Task: estimate the DFT-r2SCAN result for yttrium rhodium zinc silicide (Y3Rh9Zn3Si2) (P-62m).
Answer: imaginary dielectric function ε_2 (interband only) at 3 eV 12 and imaginary dielectric function ε_2 (interband only) at 5 eV 8.2

Q: What does r2SCAN+U+rVV10 give for WBrCl3 (P-1)?
A: The electron effective mass for density of states calculations is 6.9 m₀, the effective density of states for electrons at room temperature is 4.6e+20 cm^-3, the separation between the lowest conduction band and the next one of the same spin is 0.09 eV, the hole effective mass m_h* is 7.9 m₀, the density-of-states mass m_d* for holes is 9.0 m₀ and the hole effective density of states (Nv) at room temperature is 6.8e+20 cm^-3.

Q: What does DFT-HSE06 give for cesium copper americium sulfide (CsCuAm2S4) (Cmcm)?
A: The calculated E_g^dir is 0.64 eV.

Q: What does DFT-r2SCAN give for La2Ni3RuP4 (P-4m2)?
A: The electron occupation of the 5d subshell per lanthanum atom is 2.4, the electron occupation of the 4f subshell per lanthanum atom is 0.2, the lanthanum 4f band centre (filled states only, Fermi level at zero) is -2.31 eV, the electron occupation of the 3d subshell per nickel atom is 8.8, the nickel 3d band centre (filled states only, Fermi level at zero) is -2.58 eV and the electron occupation of the 4d subshell per ruthenium atom is 7.4.

Task: estimate the DFT-r2SCAN result for TlZnP3O9 (Pbcm).
Answer: theoretical density 4.22 g cm⁻³

Task: estimate the DFT-r2SCAN result for SrRh6Sn6 intermetallic (Immm).
Answer: imaginary dielectric function ε_2 (interband only) at 0.5 eV 35, imaginary dielectric function ε_2 (interband only) at 0.75 eV 20, imaginary dielectric function ε_2 (interband only) at 1 eV 17, imaginary dielectric function ε_2 (interband only) at 1.25 eV 20, imaginary dielectric function ε_2 (interband only) at 1.5 eV 23 and imaginary dielectric function ε_2 (interband only) at 2 eV 16

Task: estimate the r2SCAN+rVV10 result for C7H15NO3 (P2_1).
Answer: electron occupation of the 2p subshell per carbon atom 2.8, barycentre of the filled part of the C 2p band referenced to the valence band edge E_v -5.17 eV, electron occupation of the 1s subshell per hydrogen atom 0.6, barycentre of the filled part of the H 1s band referenced to the valence band edge E_v -5.35 eV, electron occupation of the 2p subshell per oxygen atom 4.8 and barycentre of the filled part of the O 2p band referenced to the valence band edge E_v -2.63 eV

Q: What does r2SCAN+rVV10 give for potassium lanthanum uranium sulfide (K2La2US6) (C2/m)?
A: The principal component of the electric field gradient at the potassium site is -1.20 ×10²¹ V/m², the EFG asymmetry (K) is 0.09, the modulus of the potassium nuclear quadrupole coupling e²Qq/h is 1.74 MHz, the highest K NQR frequency is 0.873 MHz, the principal component of the electric field gradient at the lanthanum site is 8.22 ×10²¹ V/m² and the EFG asymmetry (La) is 0.03.

Task: estimate the r2SCAN+U result for sodium barium plutonium chloride (Na2BaPuCl8) (P2/m).
Answer: formation energy per atom -2.22 eV/atom

Q: What does DFT-r2SCAN give for barium indium germanide (BaInGe2) (Pnma)?
A: The electron occupation of the 4s subshell per germanium atom is 1.5, the germanium 4s band centre (filled states only, Fermi level at zero) is -8.23 eV, the electron occupation of the 4p subshell per germanium atom is 3.1 and the germanium 4p band centre (filled states only, Fermi level at zero) is -2.58 eV.

Task: estimate the r2SCAN+rVV10 shifted to the HSE06 gap result for francium gadolinium sulfide (FrGdS2) (R-3m).
Answer: refractive index in the long-wavelength limit 2.22, ion-clamped dielectric constant 4.94, refractive index at a wavelength of 589 nm 2.33, long-wavelength refractive-index anisotropy 0.055, birefringence Δn at 589 nm 0.067 and Abbe number V_d 14

Q: What does r2SCAN+U give for cadmium uranium fluoride (Cd2UF8) (I-42m)?
A: The mean atomic volume is 14.8 Å³ per atom.